{"compound": "InGaV2O8", "space_group": "C2/m", "method": "SCAN+rVV10", "energy of mixing from InVO4 and GaVO4 in the Cmcm structure [meV/atom]": -1.874}